Calculated properties

oxygen vacancy (V_O) close to the interface between amorphous SiO₂ and amorphous InGaZnO₄ (model 2) (5.4 Å into the amorphous SiO2 from interface 1, total charge 0, reaction: Si-Si + H2 → Si-H + H-Si) was studied in r2SCAN meta-GGA (remark: one path at one site in one model; may include a change elsewhere in the stack; not checked against measurements), where its energy of the initial state relative to the neutral site alone and H2 in the gas equals 0.30 eV, its energy of the transition state relative to the neutral site alone and H2 in the gas equals 2.41 eV and its energy of the final state relative to the neutral site alone and H2 in the gas equals -0.16 eV.
Within HISS, oxygen vacancy near the a-ZrO₂/a-SiO₂ interface (1.2 Å into the amorphous ZrO2 from interface 1, total charge 0, reaction: the O vacancy + H2 → 2 H on its cations) (remark: one path at one site in one model; the bonds that change differ from those named; the H2 is bound to the site; may include a change elsewhere in the stack; not checked against measurements) is found to have an energy of the initial state relative to the neutral site alone and H2 in the gas of 0.45 eV, an energy of the transition state relative to the neutral site alone and H2 in the gas of 0.61 eV and an energy of the final state relative to the neutral site alone and H2 in the gas of -1.18 eV.
Within HISS, regular Zn-O bond near the a-HfO₂/a-In₃GaZn₂O₈ interface (0.4 Å into the amorphous HfO2 from interface 2, total charge 0, reaction: Zn-O + H2 → Zn-H + H-O) (remark: one path at one site in one model; the bonds that change differ from those named; not checked against measurements) is found to have an energy of the initial state relative to the neutral site alone and H2 in the gas of 0.79 eV, an energy of the transition state relative to the neutral site alone and H2 in the gas of 1.87 eV and an energy of the final state relative to the neutral site alone and H2 in the gas of 0.87 eV.
Within r2SCAN+rVV10, oxygen vacancy near the a-Al₂O₃/a-InGa₃Zn₂O₈ interface (1.7 Å into the amorphous InGa3Zn2O8 from interface 2, total charge 0, reaction: the O vacancy + H2 → 2 H on its cations) (remark: one path at one site in one model; not checked against measurements) is found to have an energy of the initial state relative to the neutral site alone and H2 in the gas of 0.37 eV and an energy of the final state relative to the neutral site alone and H2 in the gas of 0.26 eV.
Within r2SCAN meta-GGA, an O vacancy near the interface of amorphous HfO2 on amorphous InGaZn4O7 (0.2 Å into the amorphous HfO2 from interface 1, total charge 0, reaction: the O vacancy + H2 → 2 H on its cations) (remark: one path at one site in one model; not checked against measurements) is found to have an energy of the initial state relative to the neutral site alone and H2 in the gas of 0.51 eV and an energy of the final state relative to the neutral site alone and H2 in the gas of -1.03 eV.
an O vacancy near the SiO₂/4H-SiC interface on the polar basal-plane faces (0.9 Å into the amorphous SiO2 from interface 1, the Si face, (0001), of 4H-SiC against SiO2, total charge 0, reaction: Si-Si + H2 → Si-H + H-Si) was studied in HISS (remark: one path at one site in one model; may include a change elsewhere in the stack; not checked against measurements), where its energy of the initial state relative to the neutral site alone and H2 in the gas equals 0.84 eV, its energy of the transition state relative to the neutral site alone and H2 in the gas equals 2.44 eV and its energy of the final state relative to the neutral site alone and H2 in the gas equals -0.33 eV.
regular Ga-O bond near the a-Al₂O₃/a-In₃GaZn₂O₈ interface (0.4 Å into the amorphous Al2O3 from interface 1, total charge 0, reaction: Ga-O + H2 → Ga-H + H-O) was studied in r2SCAN meta-GGA (remark: one path at one site in one model; not checked against measurements), where its energy of the initial state relative to the neutral site alone and H2 in the gas equals 0.28 eV, its energy of the transition state relative to the neutral site alone and H2 in the gas equals 1.71 eV and its energy of the final state relative to the neutral site alone and H2 in the gas equals 1.54 eV.
oxygen vacancy near the a-HfO₂/a-InGa₃Zn₂O₈ interface (2.5 Å into the amorphous InGa3Zn2O8 from interface 1, total charge 0, reaction: the O vacancy + H2 → 2 H on its cations) was studied in HSE06 hybrid DFT (remark: one path at one site in one model; not checked against measurements), where its energy of the initial state relative to the neutral site alone and H2 in the gas equals 0.48 eV, its energy of the transition state relative to the neutral site alone and H2 in the gas equals 1.89 eV and its energy of the final state relative to the neutral site alone and H2 in the gas equals 0.49 eV.
an O vacancy near the SiO₂/Si₀.₇₅Ge₀.₂₅(001) interface, with Si₀.₇₅Ge₀.₂₅ strained to Si (5.7 Å into the amorphous SiO2 from interface 1, total charge 0, reaction: Si-Si + H2 → Si-H + H-Si) was studied in r2SCAN meta-GGA (remark: one path at one site in one model; not checked against measurements), where its energy of the initial state relative to the neutral site alone and H2 in the gas equals 0.55 eV, its energy of the transition state relative to the neutral site alone and H2 in the gas equals 2.22 eV and its energy of the final state relative to the neutral site alone and H2 in the gas equals -1.17 eV.
Within HSE06 hybrid DFT, oxygen vacancy near the a-HfO₂/a-SiO₂ interface (2.7 Å into the amorphous HfO2 from interface 1, total charge 0, reaction: the O vacancy + H2 → 2 H on its cations) (remark: one path at one site in one model; an end point may not be fully relaxed; not checked against measurements) is found to have an energy of the initial state relative to the neutral site alone and H2 in the gas of 1.44 eV.